DFT results

Within PBEsol ΔSCF on r2SCAN+rVV10 geometries, a Cl atom (bonded to 3 Ta of the surface; one of 3 alike) of reacted WCl5 (split into ClW (on Ta) and 4 × Cl (on Ta)) on clean Ta(110) (at a coverage of 0.81/nm²) (remark: not checked against measurements; other products may be lower) is found to have a core-level Cl 2p3/2 binding-energy shift (relative to Cl bonded to H in gaseous HCl, after adding the adsorbate-free surface's work function) of -2.86 eV. Within PBE0-D3(BJ)//ωB97X-D3(BJ), the gas-phase dissociative ionization e⁻ + NbF5(NHMe2) → NbF5⁺ + HNMe2 + 2 e⁻ (remark: not checked against measurements) is found to have a thermochemical threshold energy at 0 K of 14.44 eV. Within r2SCAN ΔSCF on HSE06 geometries, an O atom (bonded to 1 H at 0.99 Å, 1 Al at 1.94 Å and 1 In at 2.27 Å; bonded to the added H; 0.6 Å into the amorphous In3GaZn2O8 from the interface) at an In vacancy with added H (charge 0; 1.7 Å into the amorphous In3GaZn2O8 from the interface) in a stack of amorphous In₃GaZn₂O₈ with an amorphous Al₂O₃ overlayer (remark: atoms' shifts narrowly missed their lab check; one small model of the interface) is found to have a core-level O 1s binding-energy shift (relative to the same atom without the defect) of 1.35 eV. Within r2SCAN with semicore states, a Zn atom (bonded to 4 O at 1.95 to 2.04 Å) in a-In-Zn-O (cation ratio In:Zn = 1:5) (quenched structure 4, no defects) (remark: such values missed their lab check; a learned potential made the glass) is found to have a quadrupole coupling C_Q of ⁶⁷Zn of 18.5 MHz.